Q: What does mBJ give for LiHFePO$_5$ in P$\bar{1}$ (spins ferromagnetic)?
A: The net magnetic moment μ is 0.6 Bohr magnetons per atom.

Task: estimate the LDA result for Mn3FeNi12 in P4/mmm (+1.5% biaxial strain in the (001) plane).
Answer: net magnetic moment μ 1.1 Bohr magnetons per atom

Task: estimate the r²SCAN result for Sr$_3$CoMnO$_6$ in R$\bar{3}$c.
Answer: net magnetic moment μ 0.4 Bohr magnetons per atom

Q: What does GGA-PBE give for CoAu$_2$Ag in Pmm2 (+0.5% biaxial strain in the (001) plane)?
A: The net magnetic moment μ is 0.4 Bohr magnetons per atom.

Q: What does GGA-PBE give for PbReSe$_4$ in P3m1 (at 0.5 GPa)?
A: The net magnetic moment μ is 0.1 Bohr magnetons per atom.

Q: What does PBE+U give for Eu3AlBi3 in Cmce?
A: The net magnetic moment μ is 3.0 Bohr magnetons per atom.

Task: estimate the GGA-PBE result for NiCu in C2/m.
Answer: net magnetic moment μ 0.1 Bohr magnetons per atom

Q: What does r²SCAN give for MnCoNi in P3m1?
A: The net magnetic moment μ is 2.0 Bohr magnetons per atom.

Q: What does vdW-DF give for AgCuCo in I4mm (at 3 GPa)?
A: The net magnetic moment μ is 0.5 Bohr magnetons per atom.

Task: estimate the PBE+U result for Gd$_2$CO$_5$ in Cmcm.
Answer: net magnetic moment μ 0.0 Bohr magnetons per atom

Task: estimate the r²SCAN result for TlCuNiO$_2$ in Pnma.
Answer: net magnetic moment μ 0.4 Bohr magnetons per atom

Q: What does GGA-PBE give for MgFeO$_2$ in P4/mmm?
A: The net magnetic moment μ is 0.7 Bohr magnetons per atom.